crystal & space group & functional & result \\
\hline
PtIr$_2$Ti & P4/mmm, tetragonal & r2SCAN meta-GGA & electric field gradient (EFG) V$_{zz}$ at iridium nuclei 5.50 ×10²¹ V/m²; EFG asymmetry (Ir) 0.68 \\
Y$_3$GeN & Cmcm, orthorhombic & r2SCAN meta-GGA & E$_{hull}$ 81 meV per atom; energy of cohesion 5.40 eV/atom; DOS at the Fermi level 0.54 per eV per atom; band value of the electronic specific heat coefficient 6.35 mJ/(mol K²) \\